Calculated properties

Sc2PtCuAl4 (Amm2) was studied in r²SCAN, where its formation energy equals -0.77 eV/atom. Pd4Ag3 (I4/mmm) was studied in r²SCAN, where its free-carrier plasma frequency equals 5.93 eV, its Fermi-surface rms average of vF equals 6.34 ×10⁵ m/s, its ρ0 × λ equals 9.63 ×10⁻¹⁶ Ω m², its smallest intraband plasma frequency equals 5.38 eV, its maximum plasma frequency equals 6.18 eV and its ρλ along the most favorable axis equals 8.35 ×10⁻¹⁶ Ω m².